Computed values

chalcopyrite MgSiP₂ / HSE06's gap, shifted by Allen-Heine-Cardona theory (r²SCAN) and a learned potential's expansion (of a structure that only it relaxed) / band gap at 300 K, with r2SCAN's phonons: 1.86 eV
CuBeGaSe₃ [Cm] / DFT-r2SCAN / volume: 20.2 Å³ per atom